Simulation summary

Formula; System; Method; Si(central)–Si(leaving) bond length [Å]; Magnitude of the unstable-mode frequency [cm⁻¹]
second transition state in the aqueous cleavage of the Si-Si bond of SiF3-SiH3 (a cluster model of silicon) by HF with H3O⁺; "3 further explicit waters, etchant at 1 mol/L, its parts already together, associative path; at this point: Si-Si breaks and H transfer"; B3LYP-D4/C-PCM; 3.206; 218